Mg4SnTe2Se3 in Cm was studied in r2SCAN+rVV10 (remark: doubtful: it includes the strain energy of another functional's geometry), where its ΔH_mix relative to Mg₄SnTe₅ (Imm2) and Mg₄SnSe₅ (Imm2) equals -6.138 meV atom⁻¹.